At the MACE-MPA-0 (machine-learned potential) level, stishovite (SiO2) (P42/mnm) shows a formation energy from the elements of -2.78 eV per atom. In experiments on it, the formation enthalpy is -874.4 kJ/mol (stishovite, 298 K).
According to GAM, AuAg5 (P-62m) (remark: doubtful: it includes the strain energy of another functional's geometry) has a formation energy from the elements of 0.03 eV per atom.
At the DFT (LDA) level, Si3GeS4Se4 (P1) (remark: doubtful: it includes the strain energy of another functional's geometry) shows a formation energy from the elements of -0.48 eV per atom.
According to DFT-PBEsol, Ga2ScAlO6 (R3) has a formation energy from the elements of -2.64 eV per atom.
At the DFT (LDA) level, Ti2V3Si4 (P21/c) (remark: doubtful: it includes the strain energy of another functional's geometry) shows a formation energy from the elements of -0.75 eV per atom.
At the DFT-PBEsol level, Ta2Nb (I4/mmm) shows a formation energy from the elements of 0.00 eV per atom.
According to WC, Zr3Ti3GaBiSb (P-6) (remark: doubtful: it includes the strain energy of another functional's geometry) has a formation energy from the elements of -0.57 eV per atom.
At the SCAN+rVV10 level, ZrNb2VN4 (Pmm2) (remark: doubtful: it includes the strain energy of another functional's geometry) shows a formation energy from the elements of -1.44 eV per atom.